Hf₃S₅Te, 2D sheet; HSEsol; electron affinity 4.82 eV
TlGaS₂ (thallium gallium disulfide), 2D sheet, in the TlGaSe₂ lattice; DFT-PBE (remark: doubtful); electron affinity 4.93 eV
BiPTa₂O₄S₄, 2D sheet; DFT-PBEsol (remark: doubtful); electron affinity 4.01 eV
GeS (germanium monosulfide), 2D sheet; HSE06@PBE; electron affinity 2.94 eV
AsSbSTe₂, 2D sheet, ε_biax = +3.2% in plane; r²SCAN+D3(BJ) (remark: doubtful); electron affinity 5.20 eV
CaH2O2, sheet, +1.5% biaxial strain in its plane; DFT-r2SCAN; electron affinity 0.79 eV
HfZrSnS₆ (hafnium zirconium tin sulfide), 2D sheet; DFT-r2SCAN; electron affinity 5.89 eV
SnCdSe₂ (tin cadmium selenide), 2D sheet, uniaxial Δa/a0 = +3% at fixed transverse dimensions, with a the shortest lattice vector; DFT-PBEsol (remark: doubtful); electron affinity 4.26 eV